Within Stillinger-Weber (force field), CdZnSSe (P3m1) (-1.5% biaxial strain in the (0001) plane) is found to have a frequency of the lowest Γ-point optical mode (negative values denote imaginary frequencies) of 93.95 1/cm.

EuSrO2 (Pm) was studied in r2SCAN (remark: doubtful: it includes the strain energy of another functional's geometry), where its E − E(P2/m ordering) equals -2.915 meV per atom.

Al3AsSb2 (P3m1) was studied in PET-MAD-S 1.6+D3(BJ) (machine-learned potential), where its frequency of the lowest Γ-point optical mode (negative values denote imaginary frequencies) equals 47.33 1/cm.

Ba2CdB6O12 (R-3) (+1.5% shear deformation between [1-100] and [0001]) was studied in PBE, where its electron effective mass m* equals 0.58 mₑ.

Within rev-vdW-DF2, Sn4S2SeTe (Pmm2) is found to have a cell volume per atom of 26.9 Å³/atom.

Ti2N2O (Cmc21) (+2.4% shear strain between [100] and [001]) was studied in LDA, where its ΔE vs. the undeformed cell equals 0.612 meV per atom and its σ_shear equals 0.515 GPa.

Pt3Mg3ZnSn (Pmm2) (on the lattice of Pt3Cd3ZnSn) was studied in LDA, where its density of states within about 0.2 eV of the Fermi energy equals 0.379 states/eV per atom.

Within PET-MAD-S 1.6 (machine-learned potential), InGa3Al2N6 (P3m1) (remark: without LO-TO splitting) is found to have a top zone-centre optical mode of 793 1/cm.